First-principles data

HSEsol gives the (010) facet of Ga<sub>5</sub>NPAs<sub>3</sub> in Cm, monoclinic (d<sub>slab</sub> = 3.8 Å) a calculated E<sub>gap</sub> of 2.7 eV.

AM05 gives Ni<sub>3</sub>Ag<sub>6</sub>Sb<sub>2</sub> in C2/m, monoclinic a calculated E<sub>gap</sub> of 0.0 eV.

HISS gives NiCu<sub>2</sub>Al in R3m, rhombohedral a calculated E<sub>gap</sub> of 0.0 eV.

DFT-HSE06 predicts that the (110) facet of Zr<sub>2</sub>O in Pnnm, orthorhombic (d<sub>slab</sub> = 11.4 Å) has a calculated E<sub>gap</sub> of 0.0 eV.

HISS gives a (11-20) slab of SrAgCu (≈11 Å thick, Ag → Pd substitution at the outermost Ag sites) a calculated E<sub>gap</sub> of 0.0 eV.

DFT-PBEsol gives the (100) surface of InPO4 in I-4 (7.8 Å film) a calculated E<sub>gap</sub> of 3.3 eV. As measured, bulk InPO4 (orthorhombic, Cmcm) has a band gap of 4.5 eV.

DFT-HSE06 gives YPdGa in Pnma a calculated E<sub>gap</sub> of 0.0 eV.

DFT-HSE06 predicts that Fe5Al4Si in P4/mmm has a calculated E<sub>gap</sub> of 0.0 eV.

HSE12s predicts that the (10-10) facet of Sc<sub>3</sub>PtZn<sub>3</sub>Si<sub>2</sub> in P-62m, hexagonal (d<sub>slab</sub> = 5.6 Å) has a calculated E<sub>gap</sub> of 0.0 eV.

DFT-PBEsol gives a (0001) slab of aluminum (Al) (≈14 Å thick, Al → In substitution at the outermost Al sites) a calculated E<sub>gap</sub> of 0.0 eV.

DFT-HSE06 gives Sr<sub>2</sub>Pt<sub>4</sub>Si<sub>3</sub> in I-4m2, tetragonal a calculated E<sub>gap</sub> of 0.0 eV.

DFT-r2SCAN predicts that the (110) facet of TiTa<sub>2</sub>NbC<sub>4</sub> in P4mm, tetragonal (d<sub>slab</sub> = 8.8 Å) has a calculated E<sub>gap</sub> of 0.0 eV.

DFT-HSE06 gives BaCaIrZn<sub>6</sub> in P3m1, trigonal a calculated E<sub>gap</sub> of 0.0 eV.

DFT-HSE06 predicts that Mg<sub>7</sub>PbS<sub>4</sub>Se<sub>2</sub>Te<sub>2</sub> in I4mm, tetragonal has a calculated E<sub>gap</sub> of 1.2 eV.

DFT-HSE06 predicts that the (100) facet of W<sub>6</sub>Mo in I4/mmm, tetragonal (d<sub>slab</sub> = 6.3 Å) has a calculated E<sub>gap</sub> of 0.0 eV.

DFT-PBEsol gives MnPdTe<sub>4</sub> in P2/m, monoclinic a calculated E<sub>gap</sub> of 0.0 eV.

DFT-PBEsol predicts that PdCrO<sub>4</sub> in I4<sub>1</sub>md, tetragonal has a calculated E<sub>gap</sub> of 0.0 eV.

DFT-PBEsol predicts that the (10-10) facet of PdPtGe in P6<sub>3</sub>mc, hexagonal (d<sub>slab</sub> = 14.2 Å) has a calculated E<sub>gap</sub> of 0.0 eV.

HISS gives the (11-20) facet of PdAu<sub>3</sub>In<sub>3</sub>Sn<sub>3</sub> in P3m1, trigonal (d<sub>slab</sub> = 4.4 Å) a calculated E<sub>gap</sub> of 0.0 eV.

DFT-HSE06 gives a (110) film of HfAuAg (about 8 Å thick, with Cd for the outermost Ag) a calculated E<sub>gap</sub> of 0.0 eV.

HSEsol predicts that the (010) facet of Hg<sub>3</sub>S<sub>2</sub>Te in Cc, monoclinic (d<sub>slab</sub> = 6.5 Å) has a calculated E<sub>gap</sub> of 1.6 eV.

HISS gives the (110) facet of CdSn<sub>3</sub>Te<sub>4</sub> in P4/mmm, tetragonal (d<sub>slab</sub> = 6.2 Å) (remark: doubtful) a calculated E<sub>gap</sub> of 0.5 eV. Experimentally, CdSn3Te4 (rock salt, Fm-3m) has an optical gap of 0.8 eV (film, 298 K, direct, approximate, optical transmission).

evGW0@r2SCAN predicts that Ti<sub>4</sub>NiPt<sub>3</sub>Ge<sub>4</sub> in P-43m, cubic has a calculated E<sub>gap</sub> of 1.1 eV.

DFT-HSE06 predicts that the (110) facet of ZnGa<sub>4</sub>Al<sub>5</sub> in P2/m, monoclinic (d<sub>slab</sub> = 6.1 Å) has a calculated E<sub>gap</sub> of 0.0 eV.

LAK predicts that tetragonal chromium monoboride in I4<sub>1</sub>/amd, tetragonal has a calculated E<sub>gap</sub> of 0.0 eV. As measured, CrB (orthorhombic, Bf type, Cmcm) has a band gap of 0 eV (metallic, no gap).

DD-RSH-CAM predicts that SbNO in Cc, monoclinic has a calculated E<sub>gap</sub> of 3.7 eV.

HSE12s predicts that Y<sub>2</sub>FeC<sub>2</sub> in C2/m, monoclinic has a calculated E<sub>gap</sub> of 0.0 eV.

TASK gives the (100) facet of YNbIr<sub>2</sub>Sb<sub>2</sub> in Pmn2<sub>1</sub>, orthorhombic (d<sub>slab</sub> = 8.9 Å) a calculated E<sub>gap</sub> of 0.2 eV.

DFT-HSE06 predicts that a (010) slab of CaPtGa<sub>2</sub> (slab thickness of about 10 Å) has a calculated E<sub>gap</sub> of 0.0 eV.

rev-vdW-DF2 predicts that Ag<sub>3</sub>Cl<sub>4</sub>F<sub>2</sub> in Imm2, orthorhombic has a calculated E<sub>gap</sub> of 0.0 eV.

M06-SX predicts that Zn<sub>4</sub>Sn<sub>3</sub>SiP<sub>8</sub> in C2, monoclinic has a calculated E<sub>gap</sub> of 2.1 eV.

DFT-HSE06 predicts that Sr<sub>2</sub>AlInBi<sub>4</sub> in Pmma, orthorhombic has a calculated E<sub>gap</sub> of 0.0 eV.